r2SCAN on r2SCAN+rVV10 geometries run on α-cristobalite SiO2(101) with 4.9 Q³ silanols/nm², Sn atom (in C6H20HfN3O3Sn; bonded to O and 3 N) of the adsorbed product of the step Hf-O-H* + Sn(NMe2)4 → Hf-O-Sn(NMe2)3* + HNMe2 (earlier: HfCl4 binds at O-H and loses Cl as HCl, then H2O replaces the grafted group's Cl with OH, releasing HCl (three times)), surface coverage 0.61 nm⁻² (remark: the product may have lower forms) finished: Sn Bader charge (ground state) = 2.12 e, Bader charge of Sn with the core hole (hole charge included) = 2.33 e, extra electrons in the adsorbate's Bader volumes with the core hole relative to the ground state (overestimate of charge transfer) = 0.10
r2SCAN with semicore states run on InGaZnO4 in the amorphous phase, Zn atom (bonded to 4 O at 1.90 to 2.01 Å), no defects, quench #6 (remark: such values missed their lab check; a learned potential made the glass) finished: ⁶⁷Zn quadrupole coupling constant (C_Q) = -21.5 MHz